DFT results

Within HSE, the Mn_Si defect in diamond cubic Si (space group Fd-3m) (in its lowest form at each charge) (remark: it may have changed its form) is found to have a defect level E(+1/0) − E_v in the most stable orientation, uniaxially stressed along [110] to +1% strain of 0.191 eV. The Zn_Si defect in zinc-blende SiC (in its lowest form at each charge) was studied in HSE (remark: it may have changed its form; not checked against measurements), where its defect level E(0/-1) − E_v in the most stable orientation, uniaxially stressed along [110] to +1% strain equals 0.803 eV.